optB88-vdW predicts that double perovskite La2CoPtO6 (010) (t_film = 11.6 Å) has an ionization energy of 4.87 eV.
PET-OMAD-S (machine-learned potential) predicts that CaY2Se4 (110) (space group Imma, #74) (t_film = 8.7 Å) has a surface formation energy of 0.43 J/m^2.
SOGGA predicts that U2SbN2 (space group I4/mmm) has a DOS within ~0.4 eV of EF of 1.538 states/eV per atom, a degree of spin polarisation around EF of 81.08 % and a maximum local spin moment of 1.477 μB.
DFT (r2SCAN) predicts that Ge substituting for Al (8-fold site) in Ca3Ag2Al9 (space group C2/m) (1 in 18) has an energy of substitution of 0.26 eV.
DFT (LDA) gives Al_Ga in PuGa3 (space group P63/mmc, #194) (1 of 18 replaced) (remark: not the ground state; doubtful: it includes the strain energy of another functional's geometry) an energy of substitution of 0.15 eV.
DFT-PBEsol predicts that neutral Cu_P in NpCuPO (space group P4/nmm, #129) (32 atoms/cell) has a DOS within ~0.4 eV of EF of 1.305 states/eV per atom, a degree of spin polarisation around EF of 91.32 %, a total magnetic moment per cell of 25.99 μB and a maximum local spin moment of 2.763 μB.
LDA+U gives Nd2CN2O2 (space group P-3m1, #164) a calculated band gap of 3.42 eV.
DFT (r2SCAN) predicts that neutral V_Ca in CaZn2Al2 (space group I4/mmm, #139) (relative to the pure elements, supercell of 25 atoms) has a defect formation energy of 3.40 eV.